According to DFT-HSE06, Cu2HgGeS4 in Ama2 has a density of states within about 0.4 eV of the Fermi level of 0.198 states/eV per atom.